Calculated properties

- PtGeSeS2 (C2/m), temperature: 600 K: r2SCAN+rVV10 phononic part of the thermal conductivity for heat flow along the crystallographic a axis 0.92 W/mK, lattice thermal conductivity κl in the b direction 20 W/mK, phonon thermal conductivity parallel to c 0.80 W/mK
- yttrium thiophosphate (YPS4) (P-1), temperature: 600 K: r2SCAN+rVV10 κL 1.2 W/mK, κL (isotopically pure) 1.2 W/mK, lattice thermal conductivity at a grain size of 100 nm 0.99 W/mK, phonon thermal diffusivity 0.70 mm²/s, CV per unit volume 1.68 MJ/(m³ K), heat-capacity-weighted anharmonic linewidth-to-frequency ratio in percent 4.0
- D019 Fe3Ge (P63/mmc), temperature: 600 K: DFT (r2SCAN) (remark: metallic, and in good metals electrons carry most of the heat; by PBEsol, their part is 39 W/(m K) at 300 K; the lattice part leaves out scattering by electrons, so may be too high) phononic part of the thermal conductivity for heat flow along the crystallographic a axis 2.0 W/mK, lattice thermal conductivity κl in the b direction 2.0 W/mK, phonon thermal conductivity parallel to c 3.2 W/mK
- magnesium selenate (MgSeO4) (Cmce), temperature: 300 K: DFT (r2SCAN) κL 2.2 W/mK, κL (isotopically pure) 2.2 W/mK, lattice thermal conductivity at a grain size of 100 nm 2.0 W/mK, phonon thermal diffusivity 0.86 mm²/s, CV per unit volume 2.57 MJ/(m³ K), heat-capacity-weighted anharmonic linewidth-to-frequency ratio in percent 5.2
- platinum diphosphide (PtP2) (Pnnm), temperature: 600 K: DFT (r2SCAN) κL 35 W/mK, κL (isotopically pure) 35 W/mK, lattice thermal conductivity at a grain size of 100 nm 16 W/mK, phonon thermal diffusivity 14 mm²/s, CV per unit volume 2.45 MJ/(m³ K), heat-capacity-weighted anharmonic linewidth-to-frequency ratio in percent 0.44
- Al2Si2O7 (C2/c), temperature: 300 K: DFT (r2SCAN) κL 22 W/mK, κL (isotopically pure) 22 W/mK, lattice thermal conductivity at a grain size of 100 nm 10 W/mK, phonon thermal diffusivity 9.0 mm²/s, CV per unit volume 2.39 MJ/(m³ K), heat-capacity-weighted anharmonic linewidth-to-frequency ratio in percent 0.75
- NbO(AsO4) (P4/n), at 600 K: DFT (r2SCAN) phononic part of the thermal conductivity for heat flow along the crystallographic a axis 5.2 W/mK, lattice thermal conductivity κl in the b direction 5.2 W/mK, phonon thermal conductivity parallel to c 3.1 W/mK
- 3R-silver ferrite, temperature: 300 K: r2SCAN+U κL 21 W/mK, κL (isotopically pure) 21 W/mK, lattice thermal conductivity at a grain size of 100 nm 13 W/mK, phonon thermal diffusivity 7.6 mm²/s, CV per unit volume 2.70 MJ/(m³ K), heat-capacity-weighted anharmonic linewidth-to-frequency ratio in percent 1.7
- CaCu2O4 (Pmna), temperature: 600 K: DFT (r2SCAN) κL 4.4 W/mK, κL (isotopically pure) 4.4 W/mK, lattice thermal conductivity at a grain size of 100 nm 3.6 W/mK, phonon thermal diffusivity 1.4 mm²/s, CV per unit volume 3.14 MJ/(m³ K), heat-capacity-weighted anharmonic linewidth-to-frequency ratio in percent 3.1
- CoAs2O6 (P-31m), temperature: 300 K: r2SCAN+U phononic part of the thermal conductivity for heat flow along the crystallographic a axis 24 W/mK, lattice thermal conductivity κl in the b direction 24 W/mK, phonon thermal conductivity parallel to c 12 W/mK
- MgMn2F6 (P42/mnm), at 300 K: r2SCAN+U κL 6.7 W/mK, κL (isotopically pure) 6.7 W/mK, lattice thermal conductivity at a grain size of 100 nm 5.2 W/mK, phonon thermal diffusivity 2.3 mm²/s, CV per unit volume 2.86 MJ/(m³ K), heat-capacity-weighted anharmonic linewidth-to-frequency ratio in percent 2.5
- X2-Y2SiO5 (C2/c), at 300 K: DFT (r2SCAN) κL 3.7 W/mK, κL (isotopically pure) 3.7 W/mK, lattice thermal conductivity at a grain size of 100 nm 2.7 W/mK, phonon thermal diffusivity 1.7 mm²/s, CV per unit volume 2.23 MJ/(m³ K), heat-capacity-weighted anharmonic linewidth-to-frequency ratio in percent 1.8 [observed: thermal conductivity = 4.4 W/(m K) (monoclinic C2/c, single crystal, 303 K, undoped)]